DFT results

crystal; symmetry; method; result
orthorhombic BaAu2Al3; Cmcm, orthorhombic; DFT (r2SCAN); "field gradient Vzz (Ba) -7.72 ×10²¹ V/m²; field gradient's asymmetry (Ba) 0.01; quadrupole coupling size (Ba) 44.1 MHz; highest NQR line (Ba) 22.0 MHz"
triclinic K4CuGe2O7; P-1, triclinic; hybrid DFT (HSE06); sizes of the largest moments within atomic spheres (Cu) 0.70 μB
LaMg2Au4Zn; R-3m; DFT (r2SCAN); states at Fermi level with spin-orbit coupling 0.49 per eV per atom
orthorhombic TiFeSn; Pnma, orthorhombic; DFT (r2SCAN); "states at the Fermi level per eV per atom of its element (Ti 3d) 0.60; states at the Fermi level per eV per atom of its element (Fe 3d) 0.40; states at the Fermi level per eV per atom of its element (Sn 5s) 0.005; states at the Fermi level per eV per atom of its element (Sn 5p) 0.10"
Mg8Al; I4/mmm; DFT (r2SCAN); "plasma frequency 6.93 eV; rms Fermi velocity 10.7 ×10⁵ m/s; resistivity times mean free path 11.6 ×10⁻¹⁶ Ω m²; lowest plasma frequency 6.86 eV; highest plasma frequency 7.07 eV; resistivity times mean free path along best axis 11.2 ×10⁻¹⁶ Ω m²"
tetragonal Cr3CoIr4; I4/mmm, tetragonal; DFT (r2SCAN); net magnetic moment 0.0 μB/atom
wolframite-type NiMoO4; -; r²SCAN+U shifted to the HSE06 gap; "refractive index at long wavelengths 2.47; electronic permittivity 6.08; refractive index at 589 nm 2.61; birefringence at long wavelengths 0.184; birefringence at 589 nm 0.228; Abbe number 13"
triclinic MgMnV(PO4)2F2; P1, triclinic; r²SCAN+U; "gap slope with pressure 32.3 meV/GPa; calculated gap slope with log volume -2.47 eV; calculated least direct gap slope with log volume -2.48 eV; log moment slope with log volume 0.13; hydrostatic bulk modulus 76.5 GPa"